gas-phase reaction [Sn(NMe2)2]2 → 2 Sn(NMe2)2; a collision-limit estimate on PBE0-D3(BJ) (remark: not checked against measurements); upper bound on log10(k∞/s⁻¹) at 200 °C 6.4; upper bound on log10(k∞/s⁻¹) at 300 °C 8.7; upper bound on log10(k∞/s⁻¹) at 400 °C 10.4
hydroxylated bixbyite In2O3(111), with 3.4 bridging OH per nm², after adsorbing 0.6 HCl per nm², 1.78 nm² cell; r2SCAN+rVV10 (remark: a rebuilt layer, which a real surface needn't reach); N_broken (back bonds, per cell) 2
F on O's site in amorphous In-Ga-Zn oxide (In:Ga:Zn = 2:1:1), at an O site originally bonded to Ga at 1.86 Å, Ga at 1.88 Å, Zn at 2.10 Å, In at 2.14 Å, Fermi level at the conduction band minimum, against ½F2 and ½O2; HSE06 (remark: a learned potential made the glass; not checked against measurements; one site in one model); energy of formation for charge state +1 -0.08 eV
P-substituted 2H-MoS₂ (P63/mmc, 1% of S replaced, N_P = 3.7×10²⁰ cm⁻³), bulk layered compound, periodic impurities in the neutral charge state, lattice vectors from r2SCAN+rVV10 before doping, SOC off; TASK on r2SCAN+rVV10 geometries (remark: the same calculation in HSE06 missed its lab check); hole optical effective mass along c from the rigid bands of the pristine host at equal carrier density 0.874 m_0; optical mass for E ⊥ c in the rigid-band model of the undoped crystal at matched hole density 0.703 m_0
o-Hf₀.₇₅Zr₀.₂₅O₂ (Pca2₁, polar), stress-free, one Hf₂₄Zr₈O₆₄ SQS, homogeneous ferroelectric reversal along the tetragonal-mediated path; PBEsol (remark: the same calculation in r2SCAN+rVV10 missed its lab check; real films switch at far lower fields); intrinsic Ec from the steepest slope of the path (forward) 16.4 MV/cm; intrinsic coercive field for backward switching, from the steepest slope of the energy path 16.1 MV/cm
added Mg atom in a-Ta₂O₅, charge state +2, EF at midgap, averaged over the lowest-energy site of each cell; r2SCAN+rVV10 on r2SCAN geometries (remark: not checked against measurements; a learned potential made the glass); solution energy with respect to elemental bulk Mg -4.79 eV; incorporation energy relative to an isolated Mg atom -6.61 eV
reaction Ru(PhEt)(chd)* → Ru(PhEt)* + chd* on Ru(0001) precovered with 5.0 O per nm², 1.59 nm² cell, PhEt: ethylbenzene, chd: 1,3-cyclohexadiene; r2SCAN+rVV10//rev-vdW-DF2 (remark: the same calculation in rev-vdW-DF2 missed its lab check on clean surfaces' barriers; DFT didn't follow the whole path); barrier height from the adsorbed reactant to the transition state 3.98 eV; saddle-point energy with respect to the gaseous reactant 1.77 eV
non-crystalline In–Ga–Zn oxide with [In]:[Ga]:[Zn] = 2:1:3, O atom (bonded to 1 In, 1 Ga and 2 Zn; 3.47 Å from the defect) at interstitial H (charge +1; as a hydroxyl; nearest metals In at 2.3 Å, Zn at 2.5 Å, In at 2.6 Å, Zn at 3.0 Å and In at 3.1 Å); LAK on r2SCAN geometries (remark: such values missed their lab check; a learned potential made the glass); ¹⁷O quadrupole coupling C_Q (eQV_zz/h) -1.00 MHz
non-crystalline In–Ga–Zn oxide with [In]:[Ga]:[Zn] = 4:1:1, O atom (bonded to 2 In and 1 Ga; to 3 In and 1 Ga without the defect; 3.64 Å from the defect) at interstitial H (charge -1; as a hydroxyl; nearest metals In at 2.3 Å, Zn at 2.4 Å, In at 2.5 Å, Zn at 2.5 Å and In at 2.7 Å); LAK on r2SCAN geometries (remark: such values missed their lab check; a learned potential made the glass; it may ionize in a larger cell; metals trap two of the electrons, and in HSE06 such forms are almost never as stable as charge +1); ¹⁷O quadrupole coupling C_Q (eQV_zz/h) 4.46 MHz
hydroxylated α-cristobalite SiO₂(101) with 4.9 single silanols per nm², etch step (*CH2)(*O)2SiF + H2O(g) → (*O)2SiF(OH) + *CH3 (H2O breaking the Si-C back bond; CH2 in place of one of the site's O neighbours), cell area 1.63 nm²; HSE06-D3(BJ)//r2SCAN+rVV10 (remark: r2SCAN+rVV10 missed its lab check on barriers); E(TS) − E(adsorbed state) 2.56 eV; energy of the transition state relative to the isolated reactants 1.97 eV; barrier height for the reverse reaction 1.94 eV
atomic Al adsorbed on Al/Ni-terminated NiAl(110) precovered with 3.2 I per nm², 0.94 nm² cell; rev-vdW-DF2 (remark: this method missed its lab check on clean surfaces); E_form relative to bulk Al 0.11 eV; change in adsorption energy relative to the clean surface (positive = weaker binding) -0.07 eV
one Cu atom on free-standing pristine monolayer 1H-TaS2; rev-vdW-DF2 (remark: not checked against measurements); activation energy for penetration of the sheet from the site where it lands 3.14 eV
atomic F adsorbed on TiN(111), with a full layer of F in the places of the next N, θ = 1.08 nm⁻²; vdW-DF2 (remark: not checked against measurements; an idealized termination; a bond of the surface opens); E_ads (negative for stable adsorption) -3.88 eV; energy of adsorption from half an isolated F₂ molecule -2.96 eV
reaction PtOCl(g) → PtCl(g) + O(g); PBE0-D3(BJ)//ωB97X-D3(BJ) (remark: not checked against measurements; a ground state's spin is unsure); BDE at 0 K 3.95 eV
SiH₄* → SiH₃* + H* on Mo(110) already carrying 2.9 × 10¹⁴ (CH₃)₃CN/cm², A = 1.75 nm²; harmonic transition-state theory on RPBE//rev-vdW-DF2 (remark: it may split as it lands); log10 k_fwd (s⁻¹) at 200 °C 10.9; log10 k_fwd (s⁻¹) at 300 °C 11.3; log10 k_fwd (s⁻¹) at 400 °C 11.6
Si, Feᵢ, charge 0, spin 1, about Td symmetry, nucleus: Si with 4 Si at 2.36 Å, 5.94 Å from the atom with the most spin, mean of 12 alike; HSE06 (remark: the isotropic part lacks core polarization); smallest-magnitude principal value of the ²⁹Si hyperfine tensor 1.10 MHz; median-magnitude eigenvalue of A(²⁹Si) 1.30 MHz; silicon-29 hyperfine interaction along the principal axis of strongest coupling 1.35 MHz
overlayer of CH₃O on Si-terminated Mo₅Si₃(110), A = 1.01 nm²; rev-vdW-DF2 (remark: not checked against measurements; the surface itself rearranges; may be far too high, as forms that rebuild the surface were set aside); mean formation energy per adsorbate at 12.9 per nm², referenced to CH₄(g), H₂O(g) and H₂(g) 0.96 eV
non-crystalline HfO₂ with 6.7 surface OH groups per square nanometer, reaction O-H* + HfCp2Me2 → O-Hf(C5H5)2Me* + CH4 (HfCp2Me2 = bis(cyclopentadienyl)dimethylhafnium) at a full inhibitor layer of acetylacetone (enol) (bound by Hacac + OH* → C5H7O2* + H2O; 3.3 per nm²), less one molecule per cell,, lateral cell area 1.19 nm², under 10 Pa of gas; transition-state theory on HSE06-D3(BJ)//r2SCAN+rVV10 (remark: not checked against measurements; a higher saddle may lie on the way; a spectator ligand has slipped on or left its metal; an unconfirmed saddle; one patch of a glass that a learned potential made; with estimated vibrations); log10 of the forward rate constant from the adsorbed state (s⁻¹) at 250 °C -11.4
SiCl2CH3 adsorbed on Ru/Si-terminated CsCl-type RuSi(110); r2SCAN+rVV10//rev-vdW-DF2 (remark: the same calculation in rev-vdW-DF2 missed its lab check); reaction energy of formation from gaseous CH₄, SiH₄, HCl and H₂ -3.05 eV
gas-phase EI fragmentation pathway CoFCl + e⁻ → CoCl + F⁺ + 2e⁻; B2GP-PLYP-D3(BJ)//ωB97X-D3(BJ) (remark: not checked against measurements; spin-contaminated; an electronic state is unsure); thermodynamic energy threshold E_thr at 0 K 22.85 eV
OH/NH-terminated β-Si₃N₄(0001) (6.0 OH/nm², 6.0 NH/nm²), etch step (*N)2(*NH)Si(OH) + H2O(g) → (*N)(*NH)Si(OH)2 + *NH (H2O breaking the Si-N back bond (to *N)), in-plane cell area of 1.50 nm²; transition-state theory on HSE06-D3(BJ)//r2SCAN+rVV10 (remark: r2SCAN+rVV10 missed its lab check on barriers; the surface is metastable, as it has a lower form); log10 reaction rate (s⁻¹ per free site, from gas, 1 Torr, 25 °C) -23.2; log10 reaction rate (s⁻¹ per free site, from gas, 1 Torr, 250 °C) -12.6; log10 reaction rate (s⁻¹ per free site, from gas, 1 Torr, 600 °C) -6.8; log base 10 of the per-second reaction rate constant of the adsorbed species at 25 °C -21.2; log base 10 of the per-second reaction rate constant of the adsorbed species at 250 °C -6.9; log base 10 of the per-second reaction rate constant of the adsorbed species at 600 °C 0.7
GaN(0001), with three F for every four top Ga atoms, etch step *GaF2 + *N + HF(g) + HF(g) → *GaF2-F + *N-H + HF(g) (HF splitting its H-F bond over GaF2 and N, with a second HF as the proton's relay), 1.05 nm² cell; RPBE//r2SCAN+rVV10 (remark: not checked against measurements; a barrierless path may exist; a higher saddle may lie on the way; the polar slab has an unscreened field; the saddle covers only a later part of the step); E(TS) − E(adsorbed state) 1.87 eV; energy of the transition state relative to the isolated reactants 0.78 eV
wurtzite GaN with Ca on 12.5% of the cation sites and Zr on 12.5% of the cation sites, stress-free, one quasi-random Ga36Ca6Zr6N48 cell, lowest unconstrained path found for polarization reversal in 48 formula units; HSE06 on r2SCAN+rVV10 geometries; computed electronic band gap (at the transition state) 2.39 eV
glassy AlOF, reaction Al* + 3 F* + Ga(NMe2)3(g) → Al vacancy + AlF2(NMe2)(g) + GaF(NMe2)2(g) at a top Al atom (originally bonded to 4 F and 2 O), reconstructed surface, 1.39 nm² cell; RPBE//r2SCAN+rVV10 (remark: r2SCAN+rVV10 missed its lab check on which materials etch; one site of one small amorphous model); overall ΔE per removed atom 3.05 eV
h-BN-like GaN with 16.7% Sc substitution on the cation sublattice, layers constrained to be planar, wz (0001) in-plane lattice, ε∥ = -1%, 1 SQS, Ga₄₀Sc₈N₄₈; LDA (remark: not checked against measurements); unit-cell parameter a 3.176 Å; lattice constant c 5.003 Å
the aqueous equilibrium [Al(C2O4)(H2O)4]⁺ + C2O4²⁻ ⇌ [Al(C2O4)2(H2O)2]⁻ + 2 H2O, ligand, in any protonation state: oxalate; DLPNO-CCSD(T)/CBS//B3LYP-D4 plus ωB97M-V/SMD solvation with no outer waters (remark: the same calculation in ωB97M-V/SMD missed its lab check; the method's mean absolute error on like measurements is 9.5 log units); base-10 logarithm of the binding constant K at 25 °C 21.1
gas-phase reaction Ge(OtBu)4 → Ge(OtBu)3 + OtBu; a collision-limit estimate on ωB97M-V//PBE0-D3(BJ) (remark: not checked against measurements); upper bound on log10(k∞/s⁻¹) at 200 °C -22.1; upper bound on log10(k∞/s⁻¹) at 300 °C -14.5; upper bound on log10(k∞/s⁻¹) at 400 °C -9.1
Cu (space group Fm-3m), interstitial H; PBEsol (remark: not checked against measurements); formation energy above that of the most favorable H site 0.00 eV
SiO2 on the polar faces of 4H-SiC (model 3), C atom (bonded to 3 Si at 1.78 to 1.79 Å; 0.0 Å from the defect's centre; 0.8 Å into the 4H-SiC from the interface at the C face (000-1) of 4H-SiC) at a C dangling bond (backed by three Si) (charge -1; 0.8 Å into the 4H-SiC from the interface at the C face (000-1) of 4H-SiC) in a stack; r2SCAN ΔSCF on HSE06 geometries (remark: atoms' shifts narrowly missed their lab check; one small model of the interface); EB(C 1s, with defect) − EB(C 1s, same atom without defect) -2.50 eV
an isolated pair of neutral Sb and La atoms, lowest electronic state found, positive if the La end is positive; scalar-relativistic r2SCAN; dipole at 0.35 Å internuclear separation 1.57 D; dipole at 0.4 Å internuclear separation 1.13 D; dipole at 0.45 Å internuclear separation 1.38 D; dipole at 0.5 Å internuclear separation 0.11 D; dipole at 0.6 Å internuclear separation 1.76 D; dipole at 0.7 Å internuclear separation -0.16 D
non-crystalline In–Ga–Zn oxide with [In]:[Ga]:[Zn] = 1:2:1, Ga atom (bonded to 4 O; 3.14 Å from the defect) at interstitial H (charge +1; as a hydroxyl; nearest metals Zn at 2.4 Å, Zn at 2.5 Å, Zn at 2.7 Å, Ga at 3.1 Å and Ga at 3.1 Å); HSE06 on r2SCAN geometries (remark: such values missed their lab check; a learned potential made the glass); nuclear quadrupole coupling constant C_Q of ⁷¹Ga 36.1 MHz
ordered Hf₀.₅Zr₀.₅O₂ (space group Pc), Sc(Hf)–Hᵢ center, polar orthorhombic phase, Hf and Zr in alternate (001) planes, charge +1, C1 symmetry, local vibrational mode: the 3rd highest of 3, a bend or wag of H across its bond to O; HSE06 at r2SCAN's lattice (remark: may lie within the host's longitudinal optical band); harmonic frequency ω 834 cm-1